With PBEsol, we obtain for CaLa2Ru [P4/mmm] a bulk modulus of 35 GPa.
Calculations on AuInSn2 [P4mm, no. 99] with PBEsol yield a bulk modulus of 64 GPa.
Calculations on GaAl2B2P5 [R3m, no. 160] with PBEsol yield a bulk modulus of 104 GPa.
Calculations on Cd4S2SeTe [P3m1, no. 156] with Stillinger-Weber (force field) yield a bulk modulus of 53 GPa.
Calculations on Hf2SnGeO8 [Cmm2] with PET-OMat-S (machine-learned potential) yield a bulk modulus of 197 GPa.
With PBEsol, we obtain for Zr2ZnN [Cmcm, no. 63] a bulk modulus of 153 GPa.
With PBEsol, we obtain for CrRh4CuGa2 [P4/mmm, no. 123] a bulk modulus of 223 GPa.
Calculations on RuNi2Si3 [P4/mmm, no. 123] with MACE-MPA-0 (machine-learned potential) yield a bulk modulus of 218 GPa.
With MACE-MPA-0 (machine-learned potential), we obtain for NaMgCuSe2 [P2/c] a bulk modulus of 18 GPa.
Calculations on Lu2HfN3 [P-3m1] with PET-OMat-S (machine-learned potential) yield a bulk modulus of 210 GPa.
Calculations on Mn2RuAl3 [P4/mmm] with MACE-MPA-0 (machine-learned potential) yield a bulk modulus of 121 GPa.
Calculations on Sr2CdCu [R3m, no. 160] with PBEsol yield a bulk modulus of 22 GPa.
Calculations on Cu2PtNi [Pmmm, no. 47] with PET-OMAD-S (machine-learned potential) yield a bulk modulus of 193 GPa.
With PBEsol, we obtain for La2Y2Pt2O [I4/mmm, no. 139] a bulk modulus of 97 GPa.
Calculations on Mg2LaSc3Zr2O2 [Fmmm, no. 69] with MACE-MPA-0 (machine-learned potential) yield a bulk modulus of 99 GPa.
Calculations on Al4AsSb3 [Amm2, no. 38] with PET-MAD-S 1.6 (machine-learned potential) yield a bulk modulus of 54 GPa.
With PBEsol, we obtain for ZnSnS3 [R-3, no. 148] a bulk modulus of 35 GPa.
Calculations on Na2BaS2 [I4/mmm] with BEEF-vdW yield a bulk modulus of 34 GPa.
With MACE-MPA-0+D3(BJ) (machine-learned potential), we obtain for Y4O4I3Br [Cm, no. 8] a bulk modulus of 24 GPa.
Calculations on LiCdPO4 [I-4] with PBEsol yield a bulk modulus of 61 GPa.
With PBEsol, we obtain for MgRh2O6 [P-31m] a bulk modulus of 127 GPa.
Calculations on Hf4PdAl [I422, no. 97] with PET-OMat-S (machine-learned potential) yield a bulk modulus of 114 GPa.
With PBEsol, we obtain for V3Mn6ZnCd2 [Cmmm, no. 65] (remark: doubtful) a bulk modulus of 149 GPa.
Calculations on Rb2CaThTe4 [P2/m, no. 10] with PBEsol yield a bulk modulus of 27 GPa.
With PET-OMat-S (machine-learned potential), we obtain for Nb5As2P3 [P-6m2, no. 187] a bulk modulus of 175 GPa.
With SevenNet-l3i5+D3(BJ) (machine-learned potential), we obtain for ZnAlCl4 [P-1] a bulk modulus of 11 GPa.
Calculations on Zr2MoCN [C2, no. 5] with PBEsol yield a bulk modulus of 238 GPa.
Calculations on Mn2CuSi [P4/mmm] with PBEsol yield a bulk modulus of 186 GPa.
Calculations on Rb2LaBiS4 [P2/m] with CAM-B3LYP yield a bulk modulus of 41 GPa.
Calculations on MnV4W [F-43m, no. 216] with MACE-MPA-0 (machine-learned potential) yield a bulk modulus of 153 GPa.
Calculations on TiAgAl6 [P4/mmm, no. 123] with PET-OMAD-S (machine-learned potential) (remark: doubtful: the cell is unstable against strain in DFT) yield a bulk modulus of 93 GPa.
With PBEsol, we obtain for VZnGa2 [P4/mmm, no. 123] a bulk modulus of 125 GPa.